DFT results

According to r²SCAN, a neutral Y antisite on the Os site in Ra2YOsO6 (I4/mmm) (40-atom supercell) (remark: not the ground state) has a net spin moment of the cell of 7 μB and a largest spin moment on one atom of 1.224 μB.

According to N12, Re incorporated on the Si sublattice (site 3 of 3) in HP2-SiS2 (sublattice concentration 1/12) has a net spin moment of the cell of 1.001 μB and a largest spin moment on one atom of 0.562 μB.

According to HSE12s, Bi incorporated on the Se sublattice (next to 3 In and 1 Mg) in MgMnIn4Se8 (R3m) (sublattice concentration 1/16) (remark: not the ground state) has a net spin moment of the cell of 9.266 μB and a largest spin moment on one atom of 4.675 μB.

At the LDA level, Pb incorporated on the In sublattice (5-fold site) in Mg3In2O6 (R3m) (sublattice concentration 1/6) (remark: doubtful: the cells may differ in a second way, such as a distortion that only some of them made, so their differences needn't come from the stated change) shows a net spin moment of the cell of 0.124 μB and a largest spin moment on one atom of 0.053 μB.

At the mBEEF level, a neutral In antisite on the As site (site 3 of 6) in In6GaNAs6 (Cm) (42-atom supercell) (remark: doubtful) shows a net spin moment of the cell of 0.444 μB and a largest spin moment on one atom of 0.064 μB.

At the r²SCAN+D3(BJ)-ATM level, Ge incorporated on the Bi sublattice in Rb2LaBiSe4 (P2/m) (sublattice concentration 1/4) shows a net spin moment of the cell of 1 μB and a largest spin moment on one atom of 0.167 μB.

According to PBEsol, Ta incorporated on the Zr sublattice in Ruddlesden-Popper Ba2ZrO4 (sublattice concentration 1/5) (remark: doubtful) has a net spin moment of the cell of 0.108 μB and a largest spin moment on one atom of 0.018 μB.

According to r²SCAN, Ce incorporated on the Ba sublattice in tetragonal BaWO4 (sublattice concentration 1/4) has a net spin moment of the cell of 2 μB and a largest spin moment on one atom of 1.075 μB.

At the PBEsol+D3(BJ) level, Sr substituting for Rb in Rb2LiInF6 (Fm-3m) (1 in 8) (remark: doubtful) shows a net spin moment of the cell of 0.000 μB and a largest spin moment on one atom of 0.000 μB.

According to vdW-DF2, Rb incorporated on the Ba sublattice in rhombohedral double perovskite Ba2BiTaO6 (sublattice concentration 1/6) (remark: doubtful: the moment doesn't fit the electron count, so bands are partly filled on this k-mesh) has a net spin moment of the cell of 0.750 μB and a largest spin moment on one atom of 0.116 μB.

At the r²SCAN+rVV10 level, Sc4Cu4PO7 (Cm) (close pair) shows a net spin moment of the cell of 1.959 μB and a largest spin moment on one atom of 0.199 μB.

According to HSE06, Mn substituting for Cr in Ti2CrIr (P4/mmm) (25% Mn) (remark: doubtful) has a net spin moment of the cell of 2.606 μB and a largest spin moment on one atom of 2.077 μB.

At the N12 level, P substituting for O (site 4 of 5) in Bi2Se3O10 (C2/c) (1 in 20) shows a net spin moment of the cell of 1.002 μB and a largest spin moment on one atom of 0.385 μB.

At the PBEsol level, N incorporated on the O sublattice (site 8 of 8) in MgCd3Zn4O8 (Pm) (sublattice concentration 1/16) shows a net spin moment of the cell of 1 μB and a largest spin moment on one atom of 0.473 μB.

At the PBEsol level, a neutral native N interstitial in AlB3N4 (P-43m) (32-atom supercell) shows a net spin moment of the cell of 0.978 μB and a largest spin moment on one atom of 0.312 μB.

According to PBEsol, Ru incorporated on the Ga sublattice in InGaAl2P4 (Pmm2) (sublattice concentration 1/4) (remark: doubtful: the moment doesn't fit the electron count, so bands are partly filled on this k-mesh) has a net spin moment of the cell of 0.778 μB and a largest spin moment on one atom of 0.270 μB.

At the PBEsol level, a neutral Zn vacancy (site 1 of 3) in Cd3HgZn3S7 (R3m) (42-atom cell) (remark: doubtful) shows a net spin moment of the cell of 0.149 μB and a largest spin moment on one atom of 0.022 μB.

According to optB86b-vdW, a neutral Pb antisite on the Se site (site 4 of 4) in MgPb2Se3 (P-3m1) (48-atom supercell) (remark: doubtful: the moment doesn't fit the electron count, so bands are partly filled on this k-mesh) has a net spin moment of the cell of 1.747 μB and a largest spin moment on one atom of 0.364 μB.

At the r²SCAN level, a neutral vacancy on the S sublattice in BaHfS3 (R-3c) (30-atom supercell) (remark: doubtful) shows a net spin moment of the cell of 0.419 μB and a largest spin moment on one atom of 0.030 μB.

According to r²SCAN+D3(BJ), Sn incorporated on the S sublattice in SO3 (P2_1/c) (sublattice concentration 1/8) has a net spin moment of the cell of 2 μB and a largest spin moment on one atom of 0.850 μB.

At the rVV10 level, Ir incorporated on the Hg sublattice in cinnabar (HgS) (sublattice concentration 1/12) shows a net spin moment of the cell of 1 μB and a largest spin moment on one atom of 0.416 μB.

At the r²SCAN level, Ga incorporated on the Si sublattice (site 2 of 10) in GeSi10C (P3m1) (sublattice concentration 1/40) (remark: doubtful: the moment doesn't fit the electron count, so bands are partly filled on this k-mesh) shows a net spin moment of the cell of 0.777 μB and a largest spin moment on one atom of 0.053 μB.

At the r²SCAN level, Cu substituting for Mn in Mn4Al13Si4 (I-4m2) (1 in 8) (remark: doubtful: the cells may be in different spin or electronic states, so their differences needn't come from the stated change) shows a net spin moment of the cell of 6.603 μB and a largest spin moment on one atom of 1.676 μB.

According to PBEsol, Te incorporated on the Cl sublattice (site 2 of 3) in Cs5Nb2S4Cl9 (Immm) (sublattice concentration 1/18) has a net spin moment of the cell of 1 μB and a largest spin moment on one atom of 0.265 μB.

According to r²SCAN+D3(BJ)-ATM, Ge substituting for Te in HgTe (F-43m) (1 in 27) (remark: doubtful) has a net spin moment of the cell of 0.498 μB and a largest spin moment on one atom of 0.058 μB.

According to r²SCAN+rVV10, Cr substituting for Lu in M-type LuTaO4 (C2/c) (1 in 4) has a net spin moment of the cell of 3 μB and a largest spin moment on one atom of 2.574 μB.

According to r²SCAN+D3(BJ), As incorporated on the Te sublattice in Cu2Al2S3Te (C2) (sublattice concentration 1/4) (remark: doubtful: the moment doesn't fit the electron count, so bands are partly filled on this k-mesh) has a net spin moment of the cell of 0.894 μB and a largest spin moment on one atom of 0.161 μB.

At the PBEsol+D3(BJ) level, a neutral Al antisite on the Sb site (site 2 of 2) in Al5P2Sb3 (I-4m2) (50-atom supercell) shows a net spin moment of the cell of 1.993 μB and a largest spin moment on one atom of 0.515 μB.

According to HSEsol, Co incorporated on the Cr sublattice (site 2 of 3) in rhombohedral Cr2Se3 (R-3) (12.5% Co substitution) has a net spin moment of the cell of 21.05 μB and a largest spin moment on one atom of 3.270 μB.

At the PBEsol level, Zn substituting for Tl in TlBr (P63/mmc) (1 in 18) shows a net spin moment of the cell of 1 μB and a largest spin moment on one atom of 0.163 μB.

At the r²SCAN+rVV10 level, Na incorporated on the Al sublattice in B3 AlSb (sublattice concentration 1/16) (remark: doubtful: the moment doesn't fit the electron count, so bands are partly filled on this k-mesh) shows a net spin moment of the cell of 0.889 μB and a largest spin moment on one atom of 0.075 μB.

According to PBEsol, Mo substituting for Ru in RuAl2 (Fddd) (1 in 8) (remark: doubtful) has a net spin moment of the cell of 0.418 μB and a largest spin moment on one atom of 0.142 μB.